Computed values

NbNi2 [Fd-3m] was studied in HSE06 hybrid DFT, where its minimum optical phonon frequency ω_min at the Γ point (imaginary modes negative) equals 51.83 1/cm. Be2Zn3Se4Te [R3m] was studied in r2SCAN meta-GGA, where its minimum optical phonon frequency ω_min at the Γ point (imaginary modes negative) equals 41.05 1/cm. Within rVV10, CS14 [R-3m] (at 3 GPa) is found to have a minimum optical phonon frequency ω_min at the Γ point (imaginary modes negative) of 38.26 1/cm. Within r2SCAN meta-GGA, RaMgPH [P3m1] (+1% biaxial strain in the (0001) plane, other dimensions held) is found to have a minimum optical phonon frequency ω_min at the Γ point (imaginary modes negative) of 115.8 1/cm, an average high-frequency dielectric constant of 6.682 and a n_avg (long-wavelength limit, mean over directions) of 2.585. Ba3Ti2O7 [Fmm2] (-2.25% uniaxial strain along [010], other dimensions held) was studied in GGA-PBEsol, where its minimum optical phonon frequency ω_min at the Γ point (imaginary modes negative) equals 77.87 1/cm, its average high-frequency dielectric constant equals 5.542 and its n_avg (long-wavelength limit, mean over directions) equals 2.354. Within PET-OMat-S+D3(BJ) (machine-learned potential), Cd3ZnTe4 [Amm2] (+3% uniaxial strain along [100]) is found to have a minimum optical phonon frequency ω_min at the Γ point (imaginary modes negative) of 21.87 1/cm. Within GGA-PBEsol, Si5C4Ge [I-4] is found to have a minimum optical phonon frequency ω_min at the Γ point (imaginary modes negative) of 217.9 1/cm, a κl,avg (300 K) of 95.30 W/(m·K), a lattice thermal conductivity perpendicular to the c axis at 300 K of 94.19 W/(m·K), a lattice contribution to the c-axis thermal conductivity at 300 K of 97.50 W/(m·K) and an isotropic average of the lattice thermal conductivity tensor at 300 K in the absence of isotopic disorder of 109.3 W/(m·K). Within r2SCAN meta-GGA, CsYS2 [P6_3/mmc] is found to have a minimum optical phonon frequency ω_min at the Γ point (imaginary modes negative) of 44.84 1/cm, a κl,avg (300 K) of 3.816 W/(m·K), a lattice thermal conductivity perpendicular to the c axis at 300 K of 4.409 W/(m·K), a lattice contribution to the c-axis thermal conductivity at 300 K of 2.631 W/(m·K) and an isotropic average of the lattice thermal conductivity tensor at 300 K in the absence of isotopic disorder of 3.825 W/(m·K). Within PET-OMat-S (machine-learned potential), Mg2LaAg2 [I4/mmm] is found to have a minimum optical phonon frequency ω_min at the Γ point (imaginary modes negative) of 76.57 1/cm. rhombohedral Se [R-3] (at 8 GPa) was studied in PET-MAD-S 1.6+D3(BJ) (machine-learned potential), where its minimum optical phonon frequency ω_min at the Γ point (imaginary modes negative) equals 94.54 1/cm. Within HSE06 hybrid DFT, ScAsSe [I4/mmm] is found to have a minimum optical phonon frequency ω_min at the Γ point (imaginary modes negative) of -306.4 1/cm. SnPtS2Te2 [P2/m] was studied in r²SCAN+D3(BJ), where its minimum optical phonon frequency ω_min at the Γ point (imaginary modes negative) equals 81.59 1/cm.